Computed values

Task: estimate the DFT (PBEsol) result for trigonal ordered Cd<sub>0.25</sub>Zn<sub>0.75</sub>S<sub>0.875</sub>Se<sub>0.125</sub> [P3m1] (+1.6% (0001) biaxial strain, out-of-plane dimension fixed).
Answer: average nearest-neighbor distance ⟨d<sub>NN</sub>⟩ 2.369 Å, shortest S–neighbor distance in the first coordination shell 2.327 Å and maximum first-shell S–neighbour separation r<sub>max</sub> 2.516 Å

Task: estimate the DFT (PBEsol) result for YInO3 [R32] (on the lattice of YScO3).
Answer: average nearest-neighbor distance ⟨d<sub>NN</sub>⟩ 2.139 Å and average In-site bond length (6 nearest neighbors) 2.176 Å

Q: What does DFT (PBE) give for a sheet of GeSSe?
A: The average nearest-neighbor distance ⟨d<sub>NN</sub>⟩ is 2.495 Å, the geometric thickness (center to center of the outermost atoms) is 2.908 Å, the lattice parameter along the a axis is 3.540 Å and the average Ge-site bond length (6 nearest neighbors) is 2.509 Å.

Task: estimate the DFT (PBEsol) result for IrRh [P-3m1] (on the lattice of IrPt).
Answer: average nearest-neighbor distance ⟨d<sub>NN</sub>⟩ 2.729 Å and average Rh-site bond length (12 nearest neighbors) 2.747 Å

Q: What does DFT (PBE) give for orthorhombic ZrTi<sub>2</sub>V<sub>2</sub>N<sub>5</sub> (zirconium titanium vanadium nitride) [Immm] (+1% (001) biaxial strain, out-of-plane dimension fixed)?
A: The average nearest-neighbor distance ⟨d<sub>NN</sub>⟩ is 2.106 Å, the shortest Ti–neighbor distance in the first coordination shell is 2.084 Å and the maximum first-shell Ti–neighbour separation r<sub>max</sub> is 2.233 Å.

Task: estimate the r2SCAN+rVV10 result for SnSiTe [P4/nmm] (+2.4% biaxial strain in the (001) plane, other dimensions held).
Answer: average nearest-neighbor distance ⟨d<sub>NN</sub>⟩ 2.934 Å, shortest Te–neighbor distance in the first coordination shell 3.050 Å and maximum first-shell Te–neighbour separation r<sub>max</sub> 3.050 Å

Q: What does DFT (PBE) give for HgF2 [Fm-3m] (on the lattice of CdF2)?
A: The average nearest-neighbor distance ⟨d<sub>NN</sub>⟩ is 2.377 Å and the average Hg-site bond length (8 nearest neighbors) is 2.377 Å.

Task: estimate the DFT (PBE) result for monoclinic intermetallic KScAu<sub>2</sub>Al<sub>2</sub> [Cm] (in the KEuAu<sub>2</sub>Al<sub>2</sub> lattice).
Answer: average nearest-neighbor distance ⟨d<sub>NN</sub>⟩ 2.741 Å and average Sc-site bond length (16 nearest neighbors) 3.509 Å

Q: What does DFT (PBEsol) give for a 2D sheet of nickel chloride?
A: The average nearest-neighbor distance ⟨d<sub>NN</sub>⟩ is 2.357 Å, the geometric thickness (center to center of the outermost atoms) is 2.581 Å, the lattice parameter along the a axis is 3.415 Å and the average Ni-site bond length (6 nearest neighbors) is 2.357 Å.

Task: estimate the PBE+D3(BJ) result for rhombohedral Bi<sub>3</sub>SbS<sub>3</sub>Te<sub>3</sub> [R3m] (uniaxial strain ∥ [1-100]: +2%, transverse dimensions constant).
Answer: average nearest-neighbor distance ⟨d<sub>NN</sub>⟩ 2.906 Å, shortest Bi–neighbor distance in the first coordination shell 2.755 Å and maximum first-shell Bi–neighbour separation r<sub>max</sub> 3.230 Å

Q: What does DFT (PBEsol) give for monoclinic ScInS<sub>2</sub>Se [P2/m] (in the ScGaS<sub>2</sub>Se lattice)?
A: The average nearest-neighbor distance ⟨d<sub>NN</sub>⟩ is 2.526 Å and the average In-site bond length (4 nearest neighbors) is 2.490 Å.

Task: estimate the DFT (PBEsol) result for SmSbTe [P4/nmm] (+1.5% shear strain between [110] and [001]).
Answer: average nearest-neighbor distance ⟨d<sub>NN</sub>⟩ 3.099 Å, shortest Te–neighbor distance in the first coordination shell 3.132 Å and maximum first-shell Te–neighbour separation r<sub>max</sub> 3.241 Å

Q: What does DFT (PBE) give for hexagonal Pd<sub>6</sub>Ge<sub>2</sub>Si [P-6] (applied [0001]–[11-20] shear of +1.5%)?
A: The average nearest-neighbor distance ⟨d<sub>NN</sub>⟩ is 2.498 Å, the shortest Pd–neighbor distance in the first coordination shell is 2.445 Å and the maximum first-shell Pd–neighbour separation r<sub>max</sub> is 3.253 Å.

Task: estimate the DFT (PBE) result for TiVP4O14 [P1] (+2% biaxial strain in the (001) plane, other dimensions held).
Answer: average nearest-neighbor distance ⟨d<sub>NN</sub>⟩ 1.580 Å, shortest O–neighbor distance in the first coordination shell 1.519 Å and maximum first-shell O–neighbour separation r<sub>max</sub> 1.636 Å

Task: estimate the r2SCAN+D3(BJ) result for rhombohedral TaSSe [R3m].
Answer: average nearest-neighbor distance ⟨d<sub>NN</sub>⟩ 2.507 Å and average Ta-site bond length (6 nearest neighbors) 2.529 Å

Q: What does DFT (PBE) give for cubic K<sub>2</sub>VNbO<sub>6</sub> (potassium vanadium niobium oxide) [Fm-3m] (in the K<sub>2</sub>TaNbO<sub>6</sub> lattice)?
A: The average nearest-neighbor distance ⟨d<sub>NN</sub>⟩ is 2.151 Å and the average V-site bond length (6 nearest neighbors) is 1.966 Å.

Task: estimate the DFT (PBE) result for C15 NbCo2 [Fd-3m] (-2.25% biaxial strain in the (110) plane, other dimensions held).
Answer: average nearest-neighbor distance ⟨d<sub>NN</sub>⟩ 2.458 Å, shortest Nb–neighbor distance in the first coordination shell 2.716 Å and maximum first-shell Nb–neighbour separation r<sub>max</sub> 2.879 Å

Task: estimate the DFT (PBE) result for a 2D sheet of ordered Hf<sub>0.75</sub>Zr<sub>0.25</sub>Se<sub>2</sub> (uniaxial strain ε<sub>xx</sub> = +3%, x ∥ shortest lattice vector).
Answer: average nearest-neighbor distance ⟨d<sub>NN</sub>⟩ 2.684 Å, geometric thickness (center to center of the outermost atoms) 3.115 Å, shortest Se–neighbor distance in the first coordination shell 2.680 Å, maximum first-shell Se–neighbour separation r<sub>max</sub> 2.723 Å and in-plane strain perpendicular to the loading direction -0.605 %

Q: What does r2SCAN+D3(BJ) give for Mo2SSe2Te [P21/m] (+2.4% biaxial strain in the (001) plane, other dimensions held)?
A: The average nearest-neighbor distance ⟨d<sub>NN</sub>⟩ is 2.509 Å, the shortest Te–neighbor distance in the first coordination shell is 2.727 Å and the maximum first-shell Te–neighbour separation r<sub>max</sub> is 2.736 Å.

Task: estimate the DFT (PBE) result for orthorhombic Si<sub>3</sub>CGe<sub>2</sub> [Imm2] (uniaxial strain ∥ [010]: +2%, transverse dimensions constant).
Answer: average nearest-neighbor distance ⟨d<sub>NN</sub>⟩ 2.106 Å, shortest Ge–neighbor distance in the first coordination shell 2.380 Å and maximum first-shell Ge–neighbour separation r<sub>max</sub> 2.444 Å

Task: estimate the DFT (r2SCAN) result for a sheet of ZrS2 (-0.75% biaxial strain in its plane).
Answer: average nearest-neighbor distance ⟨d<sub>NN</sub>⟩ 2.564 Å, geometric thickness (center to center of the outermost atoms) 2.898 Å, shortest Zr–neighbor distance in the first coordination shell 2.564 Å and maximum first-shell Zr–neighbour separation r<sub>max</sub> 2.564 Å

Task: estimate the rev-vdW-DF2 result for tetragonal tin monoxide [P4/nmm] (in the PbO lattice).
Answer: average nearest-neighbor distance ⟨d<sub>NN</sub>⟩ 2.300 Å and average Sn-site bond length (4 nearest neighbors) 2.300 Å

Q: What does PBE+D3(BJ) give for rhombohedral Sb<sub>2</sub>Se<sub>2</sub>Te [R3m] (in the Ga<sub>2</sub>Se<sub>2</sub>Te lattice)?
A: The average nearest-neighbor distance ⟨d<sub>NN</sub>⟩ is 2.804 Å and the average Sb-site bond length (6 nearest neighbors) is 2.826 Å.

Q: What does DFT (PBE) give for tetragonal RbCuTe (rubidium copper telluride) [P4/nmm] (+1% (001) biaxial strain, out-of-plane dimension fixed)?
A: The average nearest-neighbor distance ⟨d<sub>NN</sub>⟩ is 3.036 Å, the shortest Cu–neighbor distance in the first coordination shell is 2.766 Å and the maximum first-shell Cu–neighbour separation r<sub>max</sub> is 2.766 Å.